{"compound": "BaCuAs", "space_group": "P63/mmc", "method": "r2SCAN+rVV10", "volume [Å³ per atom]": 24.7}
{"compound": "BP", "space_group": "P3m1, No. 156", "method": "DFT (r2SCAN)", "net magnetic moment [μB per atom]": 0.00}
{"compound": "AlSb grown at 900 °C (anion share 0.8) with Zn at a doping level of 10^19.95 cm⁻³", "method": "VASP (PBEsol)", "log10 of the holes per cm³": 19.95, "acceptor level [eV]": 0.0303, "supersaturation [eV]": -0.417}
{"compound": "KRu2As2", "space_group": "I4/mmm", "system": "(001) surface", "method": "r2SCAN+rVV10", "surface energy [J/m²]": 0.51}
{"compound": "F2O2W", "space_group": "Fmm2, No. 42", "method": "HSE06+D3", "formation energy [eV per atom]": -2.39}
{"compound": "BCErNi", "space_group": "P4/nmm, No. 129", "method": "DFT (r2SCAN)", "remark": "4f moments left out", "net magnetic moment [μB per atom]": 0.00}
{"compound": "Na4BaO3", "space_group": "R-3", "system": "compare: mixture", "method": "DFT (PBEsol)", "volume in PBEsol [Å³ per atom]": 15.82, "formation energy in PBEsol [eV per atom]": -1.511}
{"compound": "antiperovskite Ba3SnO", "space_group": "Pm-3m", "system": "(110) surface, another cut", "method": "DFT (PBE)", "surface energy [J/m²]": 0.73}
{"compound": "Rh3Sn-covered rhodium (111) strained by −1% and held at 180 °C under 100 Pa", "method": "VASP (RPBE)", "lowest exchange energy with the second layer [eV]": 0.82, "barrier of O + H [eV]": 1.15, "log10 of the cleaning time in seconds": 0.42}
{"compound": "RbLiY2O4", "space_group": "R3m", "method": "DFT (r2SCAN)", "theoretical least direct gap [eV]": 4.33}
{"compound": "Cs2F6Pb", "space_group": "P-3m1, No. 164", "method": "DFT (r2SCAN)", "formation energy [eV per atom]": -2.66}
{"compound": "HO–Si(NH)–CH2–Si–F dimer under +0.5% strain", "method": "r2SCAN ΔSCF with a full core hole", "Si 2p shift of the left atom [eV]": 1.24, "Si 2p shift of the right atom [eV]": 1.48}
{"compound": "AcLiTe2", "space_group": "R-3m, No. 166", "method": "hybrid DFT (HSE06)", "theoretical least direct gap [eV]": 2.74}
{"compound": "ClV (q = +1) with two Sn atoms (one side, one back) and one side-site Ge in zinc-blende SiC under applied strain components of −0.8%, +2% and 0%", "method": "PBE spin-spin tensor", "zero-field splitting D [MHz]": 1654, "rhombic splitting E [MHz]": 55.7}
{"compound": "Ag2O7U2", "space_group": "Imma, No. 74", "method": "hybrid DFT (HSE06)", "theoretical band gap [eV]": 2.93}
{"compound": "Co3CsO6", "space_group": "P-31m, No. 162", "method": "r2SCAN+U", "largest atomic moment [μB]": 1.05, "magnetisation [T]": 0.00, "lead of parallel spins over the best other order [meV per magnetic atom]": -18}
{"compound": "Sr–O in 10 nm of Ga17In19N36", "method": "VASP (PBE+U)", "level above the valence edge [eV]": 0.3429, "barrier to electron capture [eV]": 0.363}
{"compound": "BN", "space_group": "P6_3/mmc, No. 194", "method": "DD-r2SCANH", "theoretical band gap [eV]": 6.05, "observed": "band gap 6.4 eV (hexagonal, approximate)"}
{"compound": "Ag2CsPt2Sr4", "space_group": "Immm, No. 71", "method": "DFT (PBE)", "formation energy [eV per atom]": -0.48}
{"compound": "crystal of GaAs with zinc doping of 10^18.75 per cm³, thermally annealed at 350 °C following 550 °C growth at anion share 0.8 under hydrogen at 10^−3.5 bar", "method": "VASP (PBEsol with hybrid band edges)", "log10 of the holes per cm³": 18.75, "log10 of the compensating charge per cm³": 15.77, "supersaturation [eV]": -0.289}
{"compound": "HLaPt", "space_group": "P-6m2, No. 187", "method": "r2SCAN+rVV10", "formation energy [eV per atom]": -0.72}
{"compound": "La2NiI", "space_group": "Pnma", "method": "a learned potential, on a structure that the potential relaxed and DFT didn't", "volume by a learned potential, on a structure that it relaxed and DFT didn't [Å³ per atom]": 29.30, "formation energy by a learned potential, on a structure that it relaxed and DFT didn't [eV per atom]": -0.744, "energy above rivals by a learned potential, on a structure that it relaxed and DFT didn't [meV per atom]": 53}
{"compound": "TcV(110) surface", "space_group": "Pm-3m, No. 221", "method": "DFT (PBE)", "surface energy [J/m²]": 2.95}
{"compound": "GePb2Pd2(001) surface", "space_group": "I4/mmm, No. 139", "method": "r2SCAN+rVV10", "work function [eV]": 4.07}